Calculated properties

Formula	Space group	Case	Theory	Result
Pt2SnBi	P-6m2	(20-21) surface	DFT (r2SCAN)	γ_surf 0.90 J m-2
Ga4Se3Te3	#1	-	r²SCAN+rVV10	calculated minimum direct energy gap 1.55 eV